Computed values

| compound | symmetry | system | theory | remark | surface energy σ [J/m^2] |
|---|---|---|---|---|---|
| (001) inverse perovskite Ba3SiO surface | - | d_slab = 3.7 Å | optB88-vdW | doubtful: it includes the strain energy of another functional's geometry | 0.8 |
| Ca2ZrO4 | Pbam | (010) surface, 19.6 Å film | rigid-ion Morse (force field) | - | 1.4 |
| (001) IrPTe surface | Pbca, orthorhombic | d_slab = 12.2 Å | LDA | doubtful: it includes the strain energy of another functional's geometry | 1.0 |
| (001) LaAl3O6 surface | C2/c, monoclinic | d_slab = 8.2 Å | HSE06 | - | 1.6 |